| Compound | Space group | Functional | Remark | E_a(CH₄(g) dissociative adsorption, MLIP//MLIP) [eV] | MLIP activation barrier E_a for dissociation of adsorbed CH₄ at MLIP-optimized geometries [eV] | Transition-state energy for CH₄ dissociation (MLIP energies and geometries) [eV] | Dissociative adsorption energy of CH₄ with fragments on neighboring sites, relaxed and evaluated with a machine-learned potential [eV] |
|---|---|---|---|---|---|---|---|
| (001) monoclinic Sr₃₂O₃₁ surface | P2/m | PET-MAD, on structures that it relaxed and DFT didn't | on the first side of (001), next to Sr | 0.93 | 1.03 | 0.93 | -0.99 |